WO3 (No. 167) | DFT (LDA) | calculated Eg 0.57 eV [lab value: WO3 (P21/c): band gap = 2.7 eV]
ZrRuP (No. 62), (010) surface, 3.9-Å-thick slab | DFT-r2SCAN | D(E) averaged from about 0.2 eV below to about 0.2 eV above EF 0.711 states/eV per atom
ordered Ta0.5Nb0.5C (No. 187), (11-20) surface, 5.5-Å-thick slab | DFT-r2SCAN | D(E) averaged from about 0.2 eV below to about 0.2 eV above EF 0.234 states/eV per atom
rock salt HfC (No. 225), (001) surface, 7.0-Å-thick slab | DFT-PBE | D(E) averaged from about 0.2 eV below to about 0.2 eV above EF 0.169 states/eV per atom
As2Se3 (C2/m), sheet, 3 layers | PBE+D3(BJ) | energy of cleavage 0.54 J/m²
diamond-cubic Ge (Fd-3m), (001) surface, 4.3 Å film, hydrogen-capped | DFT-HSE06 | valence band maximum below the vacuum level 5.98 eV
ScZnInO4 (No. 160), neutral missing Sc atom (VSc), 28-atom supercell, elemental reference states | PET-OMat-S (machine-learned potential) | formation enthalpy 11.99 eV
Ni3In2Bi2 (No. 12), (001) surface, 15.4-Å-thick slab | DFT (LDA) | D(E) averaged from about 0.2 eV below to about 0.2 eV above EF 0.593 states/eV per atom
WTe2, Ta on the W site (TaW) in a sheet, doped with 14.3% tantalum | DFT-PBEsol (remark: doubtful: the moment doesn't fit the electron count, so bands are partly filled on this k-mesh) | net μ_spin per cell 0.555 Bohr magnetons | maximum spin magnetic moment on a single atom 0.069 Bohr magnetons
K2AgBi (No. 63) | HSE06@PBE | calculated Eg 1.18 eV
HfTi3N4 (C2/m) | optB88-vdW | D(E) averaged from about 0.4 eV below to about 0.4 eV above EF 0.413 states/eV per atom
LiRh2Si2 (No. 127), Sb on the Si site (SbSi), on 1 of 12 sublattice sites | DFT (LDA) | D(E) averaged from about 0.4 eV below to about 0.4 eV above EF 0.294 states/eV per atom
MoC (No. 194), (10-10) surface, 5.0-Å-thick slab | DFT-PBE | electron work function 4.51 eV [lab value: MoC (phase not stated): work function = 3.8 eV]
SnCdTe2 (No. 166), (11-20) surface, 8.7-Å-thick slab | DFT-PBEsol | avg. NN distance rNN 2.848 Å | distance between the top and bottom atomic planes of the slab 7.196 Å | shortest interatomic distance 2.809 Å
YSc2InN4 (No. 139) | WC | calculated largest energy gap near the Fermi level 0.596 eV | calculated occupied-unoccupied gap 0.596 eV
YCl3 (P63/m) | DFT-PBEsol | average ε∞ 4.018 | zero-frequency electronic refractive index (directional average) 2.004 | birefringence (ne − no) 0.089